DFT results

La2AgZn4In3 in P-4m2 by r2SCAN → spectral reflectance R(λ) at 450 nm 50 %, spectral reflectance R(λ) at 550 nm 55 %, spectral reflectance R(λ) at 633 nm 57 %, spectral reflectance R(λ) at 650 nm 56 %
Zr6Pd7Al16 in Fm-3m by r2SCAN → spectral reflectance R(λ) at 450 nm 52 %, spectral reflectance R(λ) at 550 nm 54 %, spectral reflectance R(λ) at 633 nm 54 %, spectral reflectance R(λ) at 650 nm 54 %
Sr2PdAgAl4 in Amm2 by r2SCAN → spectral reflectance R(λ) at 450 nm 48 %, spectral reflectance R(λ) at 550 nm 43 %, spectral reflectance R(λ) at 633 nm 48 %, spectral reflectance R(λ) at 650 nm 50 %
AgAuIn in I4mm by r2SCAN → spectral reflectance R(λ) at 450 nm 68 %, spectral reflectance R(λ) at 550 nm 68 %, spectral reflectance R(λ) at 633 nm 77 %, spectral reflectance R(λ) at 650 nm 79 %
Y2Au4CdIn in P4/mmm by r2SCAN → spectral reflectance R(λ) at 450 nm 47 %, spectral reflectance R(λ) at 550 nm 73 %, spectral reflectance R(λ) at 633 nm 77 %, spectral reflectance R(λ) at 650 nm 78 %
La4AgZn3 in P4/mmm by r2SCAN → spectral reflectance R(λ) at 450 nm 61 %, spectral reflectance R(λ) at 550 nm 59 %, spectral reflectance R(λ) at 633 nm 59 %, spectral reflectance R(λ) at 650 nm 59 %
Ce2NiN2 in I4/mmm by r2SCAN → spectral reflectance R(λ) at 450 nm 39 %, spectral reflectance R(λ) at 550 nm 48 %, spectral reflectance R(λ) at 633 nm 47 %, spectral reflectance R(λ) at 650 nm 46 %
BaSrBiMgO6 in F-43m by r2SCAN → spectral reflectance R(λ) at 450 nm 11 %, spectral reflectance R(λ) at 550 nm 7 %, spectral reflectance R(λ) at 633 nm 5 %, spectral reflectance R(λ) at 650 nm 4 %
SrCaLa2Ir in P4/mmm by r2SCAN → spectral reflectance R(λ) at 450 nm 46 %, spectral reflectance R(λ) at 550 nm 56 %, spectral reflectance R(λ) at 633 nm 53 %, spectral reflectance R(λ) at 650 nm 52 %
ScHf2Ti3 in P-62m by r2SCAN → spectral reflectance R(λ) at 450 nm 58 %, spectral reflectance R(λ) at 550 nm 60 %, spectral reflectance R(λ) at 633 nm 60 %, spectral reflectance R(λ) at 650 nm 59 %
CaMgIn4 in Immm by r2SCAN → spectral reflectance R(λ) at 450 nm 73 %, spectral reflectance R(λ) at 550 nm 70 %, spectral reflectance R(λ) at 633 nm 68 %, spectral reflectance R(λ) at 650 nm 68 %
La4MgIn3 in I4/mmm by r2SCAN → spectral reflectance R(λ) at 450 nm 58 %, spectral reflectance R(λ) at 550 nm 59 %, spectral reflectance R(λ) at 633 nm 55 %, spectral reflectance R(λ) at 650 nm 55 %